First-principles data

m-O2Zr, La–N complex (La_Zr–N_O) by r2SCAN (remark: the host may rearrange around La_Zr–N_O(+4)) → binding energy (positive if they attract) (La_Zr(-1) + N_O(+5) → La_Zr–N_O(+4)) 1.42 eV